- In₂O₃ [No. 62]: DFT (r2SCAN) E_form -1.65 eV per atom; vs experiment: In2O3 (Ia-3): formation enthalpy -920 kJ/mol (298 K)
- LiSrV2F11 [I4/m]: PBE+U E_form -3.20 eV per atom
- H₄GaNF₄ [No. 140]: PBEsol+D3(BJ) (remark: doubtful: it includes the strain energy of another functional's geometry) E_form -1.65 eV per atom
- MoSeTe [R3m]: optB88-vdW E_form -0.43 eV per atom
- Sc2Ge2O5 [P-3m1]: DFT (PBE) (remark: doubtful: it includes the strain energy of another functional's geometry) E_form -2.15 eV per atom
- TiNbGe₂ [No. 166]: SevenNet-l3i5 (machine-learned potential) E_form -0.34 eV per atom
- HfPtTe₄ [No. 10]: DFT (LDA) (remark: doubtful: it includes the strain energy of another functional's geometry) E_form -0.46 eV per atom
- SiSe2 [Pa-3]: PET-OMat-S (machine-learned potential) (remark: doubtful: it includes the strain energy of another functional's geometry) E_form 0.04 eV per atom; vs experiment: SiSe2 (phase not stated): formation enthalpy -177.6 kJ/mol (single crystal, 298.15 K, fluorine combustion calorimetry)